We ran HSE06 on Ba2CoAgN (P4/mmm, No. 123) and found that its volume is 24 Å³ per atom.
When Li2GaMnSe4 (P2/m, No. 10) is calculated with r²SCAN, the density of states within about 0.2 eV of the Fermi level is 0.206 states/eV per atom, the spin polarisation near the Fermi level is 95.24 % and the largest spin moment on one atom is 4.011 μB.
When Sc3PbO (Pm-3m, No. 221) is calculated with SevenNet-l3i5 (machine-learned potential), the lowest optical phonon at the zone centre (negative if imaginary) is 109.0 cm⁻¹.
When holmium monoselenide (HoSe) (I4/mmm, No. 139) (uniaxial strain ε = +2% along [100]) is calculated with PBEsol, the largest spin moment on one atom is 3.403 μB.
We ran HSE06 on gallium niobate (GaNbO4) (Pnc2, No. 30) and found that its calculated band gap is 4.7 eV.
When FeSi (Pm-3m) (-0.5% uniaxial strain along [001]) is calculated with PBEsol, the volume is 10 Å³ per atom.
When Al2Te5 (C2/c, No. 15) is calculated with rev-vdW-DF2, the calculated smallest direct gap is 1.013 eV.
When Ta3Pd2 (I4/mmm, No. 139) (under biaxial strain of +3% in the (100) plane) is calculated with WC, the density of states within about 0.2 eV of the Fermi level is 0.720 states/eV per atom.
When Ti3PbO (Pm-3m, No. 221) is calculated with LDA (remark: doubtful), the volume is 14 Å³ per atom.
We ran rSCAN on MoGa (I4_1/amd, No. 141) (remark: doubtful: it includes the strain energy of another functional's geometry) and found that its energy of formation is 0.1 eV per atom.
When BaAl2ZrO6 (P2_1/c, No. 14) (external pressure of 10 GPa) is calculated with r2SCAN+rVV10, the hole mass (harmonic mean over directions) is 1.490 m_e.
We ran r2SCAN+rVV10 on ZnInN (P4/nmm, No. 129) and found that its lattice constant a is 2.984 Å, its lattice constant c is 10.29 Å, its density is 7.043 g/cm³ and its mean distance to the nearest neighbour is 2.179 Å.
When foordite Nb2SnO6 is calculated with r²SCAN, the mean distance from the Nb site to its 6 nearest neighbours is 2.013 Å.
When Lu3Al7 (Cmmm, No. 65) is calculated with r²SCAN, the calculated band gap is 0.0 eV.
When C14H18Br2At2N2 (P-1, No. 2) (uniaxial strain ε = +1.5% along [100]) is calculated with r²SCAN (remark: doubtful), the mean electron mass is 4.15 electron masses.
We ran PBEsol on ZrCo6Sn4Si2 (P-6m2) and found that its density is 8.729 g/cm³, its mean distance to the nearest neighbour is 2.540 Å, its lattice constant a is 5.126 Å, its lattice constant c is 8.156 Å and its mean distance from the Sn site to its first shell of neighbours is 2.609 Å.